Computed values

decomposition of HCOOH* to COOH* + H* over Ir(211) in the presence of coadsorbed cyclopentadienyl (Cp) at 1.6 nm⁻², A = 1.82 nm² / r2SCAN+rVV10//rev-vdW-DF2 (remark: the same calculation in rev-vdW-DF2 missed its lab check on clean surfaces' barriers; any barrier to entering the layer is left out) / energy of the transition state relative to the gas-phase reactant -1.17 eV
reaction MoH2Cp2* → MoHCp2* + H* on Mo(321) precovered with 1.8 (Cp) per nm², A = 1.67 nm² / optB88-vdW//rev-vdW-DF2 (remark: the same calculation in rev-vdW-DF2 missed its lab check on clean surfaces' barriers; any barrier to entering the layer is left out) / energy of the transition state relative to the gas-phase reactant -3.09 eV